DFT-r2SCAN predicts that Ba3ZrHf2O9 (P4/mmm) has a density of 7.623 g/cm³, a mean nearest-neighbour distance of 2.256 Å, a length of lattice vector a of 4.177 Å, a lattice parameter c of 12.54 Å and an average nearest-neighbor distance at the 5-coordinate Hf site of 2.084 Å.
DFT-PBEsol gives GeHfO<sub>8</sub>SnZr (No. 6) (-1.5% uniaxial strain along [001]) a directionally averaged hole effective mass (harmonic mean) of 1.762 m₀, a strain energy E<sub>s</sub> of 1.230 meV per atom and a σ (uniaxial, tension positive) of -1.999 GPa.
optB88-vdW gives cubic perovskite MgO<sub>3</sub>Sn a calculated minimum vertical band gap of 1.747 eV.
DFT-PBE predicts that CoMoSi<sub>4</sub> (No. 67) has a density of states N(E) averaged over approximately E<sub>F</sub> ± 0.4 eV of 0.473 states/eV per atom.